Computed values

formula; symmetry; system; method; remark; result
α-Al2O3; R-3c; Hf on Al's site next to a vacancy of O, charge 0, spin 1/2, about C1 symmetry; HSE06; -; "summed spin population Σρ(Al) 0.24 electrons; summed spin population Σρ(Hf) 0.53 electrons; summed spin population Σρ(O) 0.23 electrons"
O vacancy with added NH near the interface of amorphous HfO2 on amorphous SiO2; -; 1.2 Å into the amorphous HfO2 from interface 1; r²SCAN; "one site in one model; a metastable level in HSE06; the passivant doesn't stay bonded at the defect; includes a wider rearrangement of the stack; the same calculation in HSE06 missed its lab check"; trap energy ET − EV for the +3/+2 transition, with respect to the a-HfO2 valence band 1.41 eV
a-GaZnO (Ga:Zn = 1:2); -; Zn atom (bonded to 4 O at 1.90 to 2.06 Å), defect-free, quenched sample 6; r2SCAN with semicore states; "such values missed their lab check; a learned potential made the glass"; C_Q (e²qQ/h) of ⁶⁷Zn 20.2 MHz
amorphous 10:1:1 indium-gallium-zinc oxide; -; "O atom (bonded to 3 In and 1 Ga; 3.99 Å from the defect) at an O vacancy with one H 3.3 Å away (charge -1; as H on metal; the missing O was bonded to 2 Ga and 1 Zn; the metals nearest to the vacant site are Ga at 1.6 Å, In at 2.0 Å, Ga at 2.2 Å, Zn at 3.3 Å and In at 3.7 Å)"; HSE06 on r2SCAN geometries; "such values missed their lab check; a learned potential made the glass; it may ionize in a larger cell; metals trap two of the electrons, and in HSE06 such forms are almost never as stable as charge +1; includes a lasting rearrangement of the glass; the sign means little, as η is near 1"; electric quadrupole coupling constant C_Q of the O-17 nucleus -2.40 MHz